First-principles data

[r²SCAN+D3(BJ)-ATM] Ti2CF2, neutral Ti-site vacancy in a sheet, 45 atoms/cell: density of states within about 0.4 eV of the Fermi energy = 0.301 states/eV per atom
[DFT-LDA] YZnPS, neutral Zn vacancy in a sheet, 32-atom cell (remark: doubtful): vacuum work function = 6.6 eV
[DFT (PBEsol)] PbMn2Cl6(11-20) [P-31m, trigonal], 6.4 Å thick: ionization potential (IP) = 6.0 eV
[HSE06 hybrid DFT] SrPdZnGa2 [I-4m2], (100) surface, 6.6 Å film: density of states within about 0.2 eV of the Fermi energy = 0.253 states/eV per atom
[HLE16] GeSeTe [I212121, orthorhombic]: energy at which optical absorption first reaches 10 per micrometre = 1.672 eV, R(589 nm) = 33.36 %, real part of the complex refractive index at 589 nm = 2.920, extinction coefficient κ (λ = 589 nm) = 1.470, real part of the complex refractive index at 193 nm = 1.534, extinction coefficient κ (λ = 193 nm) = 1.758
[r²SCAN+rVV10] CoNiPt2Se8 [P1, triclinic]: computed band gap E_g = 0.0 eV
[WC] Mg2Au9(001) [C2/m, monoclinic], 18.7 Å thick: density of states within about 0.2 eV of the Fermi energy = 0.267 states/eV per atom
[MACE-MPA-0 (machine-learned potential)] CrB2 [P63/mmc], neutral B interstitial, 48-atom cell, Cr-rich: formation enthalpy = 1.5 eV
[r2SCAN meta-GGA] NbMo2SSe5, neutral Nb-on-Mo antisite (next to 6 Se) in a sheet, 27-atom cell: density of states within about 0.4 eV of the Fermi energy = 0.346 states/eV per atom
[SCAN] Mg4SnSe2STe2 [Pm, monoclinic] (remark: doubtful: it includes the strain energy of another functional's geometry): alloy formation enthalpy from the R3m parent compounds Mg4SnS3Te2 and Mg4SnSe3Te2 = 3.894 meV atom⁻¹
[PET-MAD-S 1.6 (machine-learned potential)] La8SbPTe6 [C2/m, monoclinic]: ΔE_f = -1.8 eV atom⁻¹
[r2SCAN meta-GGA] VNiGa2(110) [P4/mmm, tetragonal], 7.7 Å thick: computed band gap E_g = 0.0 eV
[PET-OMat-S (machine-learned potential)] ordered AgInS0.5Te0.5Se [C2, monoclinic]: V/N = 29 A^3/atom
[r2SCAN meta-GGA] cadmium selenide(001) [P42/mnm, tetragonal], 4.3 Å thick: surface energy γ = 0.3 J m⁻²
[r2SCAN meta-GGA] Ru3Co(10-10) [P63/mmc, hexagonal], 9.1 Å thick (remark: doubtful): vacuum work function = 4.8 eV
[DFT (PBEsol)] LaSn2Sb [P4/mmm, tetragonal], Cd replacing Sb, 1 of 8 replaced: density of states within about 0.4 eV of the Fermi energy = 0.602 states/eV per atom